When Fe₃PdN [Pm3̄m, no. 221] is calculated with r2SCAN meta-GGA, the density is 8.41 g/cm³, the energy above competing phases is -31 meV/atom, the cohesive energy is 4.73 eV/atom and the states at Fermi level is 0.66 per eV per atom.
We ran r2SCAN meta-GGA on ScZr₂TlB₅ [R3̄m, no. 166] and found that its density is 7.23 g/cm³, its cohesive energy is 6.25 eV/atom and its states at Fermi level is 0.207 per eV per atom.
When Ti₄WC₄N [P6₃/mmc, no. 194] is calculated with r2SCAN meta-GGA, the density is 7.26 g/cm³, the energy above competing phases is 12 meV/atom, the cohesive energy is 7.23 eV/atom and the states at Fermi level is 0.25 per eV per atom.
When Li3SnF6 [R-3] is calculated with r2SCAN+rVV10, the density is 3.43 g/cm³, the energy above competing phases is 119 meV/atom and the cohesive energy is 4.24 eV/atom.
We ran r2SCAN meta-GGA on Mn₇As₈ [Fm3̄m, no. 225] and found that its density is 5.92 g/cm³, its energy above competing phases is 88 meV/atom, its cohesive energy is 3.37 eV/atom and its states at Fermi level is 0.29 per eV per atom.
When Ba₄Ge₂Te₃ [F4̄3m, no. 216] is calculated with r2SCAN+rVV10, the density is 4.80 g/cm³, the energy above competing phases is 300 meV/atom and the cohesive energy is 4.05 eV/atom.
We ran r2SCAN meta-GGA on Ba₂Ca₃Si₂N₆ [C2/c, no. 15] and found that its density is 4.21 g/cm³, its energy above competing phases is -4 meV/atom and its cohesive energy is 4.99 eV/atom.
When Nb6Pd16Al7 [Fm-3m] is calculated with DFT-LDA, the density is 9.50 g/cm³, the energy above competing phases is 120 meV/atom and the states at Fermi level is 0.87 per eV per atom.
When LuInSe2 [R-3m] is calculated with r2SCAN+rVV10, the density is 6.91 g/cm³, the energy above competing phases is 39 meV/atom and the cohesive energy is 4.59 eV/atom.
When TlCa₅Ge₉O₂₄ [P1, no. 1] is calculated with HSE06 hybrid DFT, the density is 5.21 g/cm³.
We ran r2SCAN+U+rVV10 on CoPO₂Cl₃ [P2₁/c, no. 14] and found that its density is 2.70 g/cm³ and its energy above competing phases is 102 meV/atom.
We ran r2SCAN meta-GGA on PdGeSe [P2₁3, no. 198] and found that its density is 7.62 g/cm³ and its cohesive energy is 3.91 eV/atom.